| formula | space group | theory | result |
|---|---|---|---|
| Sc₂SiSe | R3̄m | r2SCAN | minimum Sc–Si interatomic distance 2.69 Å; minimum Sc–Se interatomic distance 2.80 Å |
| LaSc₂Zn | P4/mmm | r2SCAN | minimum Sc–Zn interatomic distance 2.91 Å; smallest lanthanum–lanthanum separation d_min 3.44 Å |
| NH₄CoBr₃ | P1̄ | r2SCAN+U+rVV10 | minimum N–H interatomic distance 1.03 Å; minimum H–Br interatomic distance 2.43 Å; minimum Co–Br interatomic distance 2.57 Å |
| U₂VS₆ | P2₁/c | r2SCAN | minimum V–S interatomic distance 2.36 Å; minimum U–S interatomic distance 2.66 Å |
| CsNa₂Tl₃Cl₆ | C2/m | r2SCAN+rVV10 | minimum Na–Cl interatomic distance 2.69 Å; minimum Tl–Cl interatomic distance 2.89 Å; minimum Cs–Cl interatomic distance 3.27 Å |
| EuAg₂Al₃ | P6/mmm | r2SCAN | minimum Ag–Al interatomic distance 2.72 Å; minimum Eu–Ag interatomic distance 3.21 Å |
| Rb₂(HTe)(SeH) | Pm | r2SCAN+rVV10 | minimum H–Se interatomic distance 1.47 Å; minimum H–Te interatomic distance 1.67 Å; minimum Rb–H interatomic distance 3.19 Å |
| La2Ni3AuSb4 | P-4m2 | r2SCAN | minimum Ni–Sb interatomic distance 2.50 Å; minimum Au–Sb interatomic distance 2.70 Å; minimum La–Ni interatomic distance 3.40 Å |
| Ce3Mg2Pt3Ga | Amm2 | r2SCAN | minimum Pt–Ga interatomic distance 2.64 Å; minimum Mg–Pt interatomic distance 2.72 Å; minimum Ce–Pt interatomic distance 3.00 Å |
| PbSe₃ | P2₁/m | r2SCAN+rVV10 | smallest selenium–selenium separation d_min 2.19 Å; minimum Pb–Se interatomic distance 2.86 Å |
| NaCo2Mo2O10H3 | C2/m | r2SCAN+U | minimum O–H interatomic distance 0.98 Å; minimum Mo–O interatomic distance 1.73 Å; minimum Co–O interatomic distance 2.09 Å; minimum Na–O interatomic distance 2.44 Å |
| Ca₅Ga₂ | Ibam | r2SCAN | minimum Ca–Ga interatomic distance 3.06 Å |